Computed values

| Crystal | Symmetry | Functional | Formation energy [eV/atom] |
|---|---|---|---|
| orthorhombic tantalum nickel germanide (TaNiGe) | No. 62 | PET-OMat-S (machine-learned potential) | -0.44 |
| VMoSiGe3 | Cm | BEEF-vdW | -0.15 |